First-principles data

crystal	symmetry	case	method	work function Φ [eV]
B20 FeGe	P213	(110) surface	r2SCAN	4.87
NiZnGa	P42/mmc	(110) surface, no spin	r2SCAN	4.28
Ba5O6Y(10-1) surface	C2/m	-	r2SCAN	2.51
CuLi2Mg2(10-14) surface	R-3m	-	LDA	3.52
B6Nb3W2(131) surface	Cmmm	-	r2SCAN	4.46
ErPd2Ge	Pnma	(201) surface	r2SCAN	4.01
Fe3MnZr2(10-10) surface	P6_3/mmc	-	r2SCAN	3.68
tetragonal Si3V5(100) surface	-	-	r2SCAN	3.56